r²SCAN gives the (103) surface of Mo4Ta (I4/mmm) a surface energy γ of 3.38 J/m2.

r²SCAN gives the (40-1) surface of LiMn3O6 (C2/c) a surface energy γ of 1.00 J/m2.

r²SCAN+rVV10 predicts that the (11-1) surface of Hg2O5Re (P-1) has a surface energy γ of 0.29 J/m2.

r²SCAN gives the (201) surface of V6CoNi (Pm-3) (no spin) a surface energy γ of 3.14 J/m2.

r²SCAN+rVV10 gives the (0001) surface of LiGe3SbTe5 (R3m) (remark: may be polar) a surface energy γ of 0.52 J/m2.

r²SCAN predicts that the (111) surface of ReV3 (Fm-3m) has a surface energy γ of 3.29 J/m2.

r²SCAN+rVV10 gives the (11-20) surface of ZnBeS2 (R3m) a surface energy γ of 0.65 J/m2.

r²SCAN predicts that the (101) surface of Bi2Cs5 (Ibam) (remark: perhaps lowered by a distortion) has a surface energy γ of 0.14 J/m2.

r²SCAN+rVV10 predicts that the (111) surface of In2AsP (P-4m2) has a surface energy γ of 0.95 J/m2.

r²SCAN gives the (210) surface of tetragonal tungsten bronze Nb5O15Sr3 a surface energy γ of 1.00 J/m2.

r²SCAN gives the (10-2) surface of BaN3W (P21/c) a surface energy γ of 0.65 J/m2.

r²SCAN predicts that the (110) surface of bct tin (I4/mmm) has a surface energy γ of 0.37 J/m2. As measured, Sn (I41/amd) has a mean surface energy of 0.685 J/m² (solid-vapour, at the melting point).

r²SCAN gives the (010) surface of CuSn2As3 (Cc) a surface energy γ of 0.64 J/m2.

r²SCAN+rVV10 gives the (21-34) surface of NaBiS2 (R-3m) a surface energy γ of 0.50 J/m2.

r²SCAN predicts that the (210) surface of double perovskite Ba2CaIrO6 has a surface energy γ of 1.23 J/m2.

r²SCAN gives the (103) surface of BeCdTe2 (I-42d) a surface energy γ of 0.46 J/m2.